Calculated properties

Q: What does r2SCAN give for PbCd3S4 [Cm]?
A: The heat of formation is -0.72 eV per atom.

Task: estimate the PBEsol result for NaHf3O6 [Cm].
Answer: heat of formation -3.17 eV per atom